| formula | symmetry | system | theory | remark | result |
|---|---|---|---|---|---|
| strontium calcium germanide SrCaGe | F-43m | (110) face, 10.4 Å thick layer | HSE | - | computed direct band gap 0.806 eV |
| Zr-Pt-Pd-Ga compound Zr<sub>2</sub>PtPdGa<sub>2</sub> | P-6m2 | neutral v<sub>Zr</sub> center, 36-atom supercell, elemental reference states | r²SCAN | doubtful | defect formation energy 2.2 eV |
| CrSeI | Pmmn | ultrathin sheet, thickness of 3 layers | rVV10 | - | net spin moment 1.0 μ_B/atom |
| W3MoSe3Te5 | Cm | neutral Se vacancy (site 2 of 3), 24-atom cell | r2SCAN0 | - | computed largest energy gap near the Fermi level 1.298 eV; computed HOMO-LUMO gap 1.298 eV |
| tin platinum sulfide Sn<sub>2</sub>PtS<sub>6</sub> | R-3 | ultrathin sheet, layer count 1 | GW (G₀W₀@PBE) | - | computed band gap E<sub>g</sub> 3.6 eV |
| U-Cu-Ga compound UCuGa | P6<sub>3</sub>/mmc | (10-10) face, 4.0 Å thick layer | PBEsol+SOC | - | DOS within ~0.2 eV of E<sub>F</sub> 1.863 states/eV per atom; maximum atom-resolved spin moment 2.350 μB; largest magnitude of the atomic orbital moment μ<sub>L</sub> 1.203 μB |
| TiSn3S8 | C2/m | In substituting for Sn (site 1 of 2), 1 in 6 | r2SCAN+rVV10 | - | cell parameter a 23.79 Å; cell parameter along the b axis 3.613 Å; c lattice constant 6.342 Å; mean dopant–neighbour distance over the 6 closest atoms 2.602 Å; volumetric strain based on volume per atom -1.557 % |
| lanthanum platinum copper germanide La<sub>2</sub>PtCuGe<sub>4</sub> | Amm2 | (010) face, 8.7 Å thick layer | N12 | - | DOS within ~0.2 eV of E<sub>F</sub> 0.529 states/eV per atom |